First-principles data

Q: What does LC-ωPBE-D3(BJ)/SMD//B3LYP-D4 with no outer waters give for the aqueous conversion of [TiOCl2(OH)(H2O)2]⁻ (distorted octahedral, singlet) to [TiOCl2(OH)(H2O)]⁻ (square pyramidal, singlet) (balanced by liquid water) (remark: not checked against measurements)?
A: The ΔG° at 25 °C is -6.1 kJ/mol.